AgZnGe [F-43m]; rev-vdW-DF2; energy of formation 0.2 eV/atom
Zn7Se5Te2 [R3m]; PET-OMat-S+D3(BJ) (machine-learned potential); energy of formation -0.6 eV/atom